RPBE gives S substituting for Al at the Σ5 (210)[001] symmetric tilt grain boundary in CsCl-type RuAl (one solute atom per 1.19 nm²) (remark: not checked against measurements) a Rice-Wang change in cleavage work per impurity atom (negative when embrittling), impurity left in place on cleavage of -0.94 eV.
rev-vdW-DF2 predicts that CHCCHCCCH on the (10-11) surface of ruthenium has a Bader charge on the adsorbate (net) of -1.23 e, a ΔΦ_ads at an area of 0.93 nm² per adsorbate of -0.59 eV and a highest harmonic wavenumber of the adsorbate of 3020 cm-1.
PW6B95-D3(BJ)//ωB97X-D3(BJ) gives the post-reaction complex of the ligand exchange Nb(CH3)3Cl2 + AlH3 → NbH(CH3)2Cl2 + AlH2(CH3) in the gas phase (2S+1 = 1) (remark: not checked against measurements) a relative enthalpy at 298 K (vs. separated reactants) of -136.8 kJ mol⁻¹.
harmonic transition-state theory on r2SCAN+rVV10//rev-vdW-DF2 gives the elementary step AlH(CH3)2I* + TiI3* → Al(CH3)2I* + TiHI3* on Al-terminated Al3Ti(110) (remark: the same calculation in rev-vdW-DF2 missed its lab check on barriers; a bond is so stretched that an adsorbate may be little more than its pieces; the saddle is only one stage's, and another may be higher; the barrier may be far too high, as the path may not begin at the reactant's lowest pose; DFT didn't follow the whole path) a 200 °C forward rate constant per site at unit coverages, log10(k/s⁻¹) of 6.9, a 300 °C forward rate constant per site at unit coverages, log10(k/s⁻¹) of 7.8 and a 400 °C forward rate constant per site at unit coverages, log10(k/s⁻¹) of 8.5.
DFT-r2SCAN predicts that an O atom (bonded to 2 In and 1 Ga; 1.70 Å from the defect) at an O vacancy holding two H (charge +2; as one H on metal and a hydroxyl; the missing O was bonded to 1 In and 2 Ga; nearest metals Ga at 1.7 Å, Ga at 2.2 Å, In at 2.4 Å, In at 3.2 Å and Ga at 3.4 Å) in non-crystalline In-Ga oxide of metal composition In:Ga = 3:1 (remark: not checked against measurements; a learned potential made the glass; includes a lasting rearrangement of the glass; without the cell's charged background, about 0.2 eV higher per unit of positive charge; with the core hole its sign may differ) has an O 1s XPS binding energy shift (initial-state approximation) referenced to the mean of all O sites in the defect-free film of -0.06 eV and an initial-state contribution to the O 1s binding energy shift, referenced to the same atom with no defect present of 0.04 eV.
DD-PBE0 gives amorphous indium gallium zinc oxide (In:Ga:Zn = 1:1:2 in atomic ratio) with interstitial oxygen (averaged across sites) (remark: a learned potential made the glass; not checked against measurements, and a related check on crystals missed) a (2-/0) level's depth below the conduction band minimum of 1.46 eV and a (2-/0) level relative to the valence band maximum of 2.02 eV.
ωB97M-V//ωB97X-D3(BJ) predicts that the gas-phase dissociative ionization e⁻ + NiPr → (CH3)2CN + H⁺ + 2 e⁻ (parent molecule: isopropylnitrene) (remark: not checked against measurements) has a thermochemical reaction threshold ΔE(0 K) of 14.60 eV.
ωB97M-V//ωB97X-D3(BJ) gives the gas-phase dissociative ionization e⁻ + SnCl3(OtBu) → SnCl2(OtBu)⁺ + Cl + 2 e⁻ (remark: not checked against measurements) a thermochemical reaction threshold ΔE(0 K) of 11.63 eV.
scalar-relativistic MP2 gives an isolated pair of neutral Sr and In atoms (lowest electronic state found, relative to the separate atoms) (remark: not checked against measurements) an interatomic potential at 0.9 Å of 349.8 eV, an interatomic potential at 1 Å of 222.6 eV, an interatomic potential at 1.1 Å of 146.9 eV, an interatomic potential at 1.2 Å of 99.59 eV, an interatomic potential at 1.3 Å of 68.78 eV and an interatomic potential at 1.4 Å of 48.11 eV.
transition-state theory on HSE06-D3(BJ)//r2SCAN+rVV10 gives the reaction O-H* + MoO2Cl2 → O-MoO2Cl* + HCl at a full inhibitor layer of 1,2-ethanedithiol (bound by ethanedithiol + OH* → C2H5S2* + H2O; 2.7 per nm²), less one molecule per cell, on amorphous Al2O3 with 7.2 OH per nm² (1.11 nm² cell, gas at 10 Pa) (remark: not checked against measurements; one patch of a glass that a learned potential made; the slab has a lower form; with estimated vibrations) a base-10 logarithm of the per-site net rate in s⁻¹ at 250 °C, assuming no competing reactions of 2.4, a base-10 logarithm of the per-site net rate in s⁻¹ at 400 °C, assuming no competing reactions of 2.3 and a base-10 logarithm of the per-site net rate in s⁻¹ at 550 °C, assuming no competing reactions of 1.6.
DFT-HSE06 predicts that an O–W defect pair (O_i–W_Hf) in monoclinic HfO4Zr [Pc] (chemically ordered alloy, most stable configuration at every charge state) (remark: not checked against measurements) has a min eig(P_ij), elastic dipole tensor, q = +2, E_F − E_VBM = 0 (positive for expansion) of -8.7 eV, an intermediate principal value of the elastic dipole tensor (positive = expansive) for charge state +2, Fermi level at the VBM of 8.1 eV and a P_max(q = +2, E_F = E_VBM), largest eigenvalue of the elastic dipole tensor (positive = expansion) of 9.3 eV.
r2SCAN on r2SCAN+rVV10 geometries predicts that a surface Ni atom (bonded to 4 Si, and to Cl and W of the adsorbate; 0.4 Å above the adsorbate-free surface's top heavy atom) beside reacted WCl6 (split into Cl4W (on Ni and Si) and 2 × Cl (on Si)) on clean (010)-oriented NiSi surface (Pnma convention, b shorter than a and c) (0.89 nm⁻² coverage) (remark: the thin slab distorts; the surface is metastable, as it has a lower form; other products may be lower) has a Bader atomic charge q(Ni) in the electronic ground state of -0.25 e and a q_Bader(Ni) with the core hole (hole charge included) of 0.08 e.
ωB97M(2)//PBE0-D3(BJ) gives the gas-phase reaction AlH2(CH3CH(CH3)O) → AlH2(CH3) + CH3CHO (remark: the same calculation in ωB97M-V missed its lab check on main-group barriers; the saddle lies below the separated products) a ΔH‡(298 K), single step of 164.8 kJ mol⁻¹.
PBEsol + dilute-defect thermodynamics gives a vanadium-site vacancy (v_V) in hexagonal Si2V [P6_222] (remark: the same calculation in r2SCAN missed its lab check on diffusion in compounds) an effective defect formation energy E_f,eff from the local Arrhenius slope of concentration at 300 °C, stoichiometric compound of 2.10 eV, an apparent activation energy of defect formation at 300 °C for a 0.2 at.% Si excess of -0.01 eV and an apparent activation energy of defect formation at 300 °C for a 0.2 at.% V excess of 3.49 eV.
DFT-r2SCAN gives an O atom (bonded to 2 In and 2 Zn; 2.57 Å from the defect) at an O vacancy holding one H (charge +1; as H on metal; the missing O was bonded to 3 In and 1 Zn; nearest metals Zn at 2.0 Å, In at 2.2 Å, In at 2.5 Å, In at 2.5 Å and In at 3.6 Å) in amorphous InGaZnO_x (In/Ga/Zn molar ratio 3/1/2) (remark: such values missed their lab check; a learned potential made the glass) an oxygen-17 quadrupolar coupling C_Q of -1.53 MHz and a quadrupolar asymmetry parameter η_Q of 0.62.
rev-vdW-DF2 gives the reaction Mo(NH)Br* → MoBr* + NH* on Mo/N-terminated β-Mo2N(001) (remark: the surface itself rearranges; a much lower path may exist) a Mo–N distance in the transition state, breaking bond of 2.52 Å, a ν‡ (magnitude of the imaginary frequency, fixed slab) of 121 cm-1, a net Bader charge of the adsorbate at the transition state of -0.78 e and a zero-point energy correction to the forward activation energy of -0.02 eV.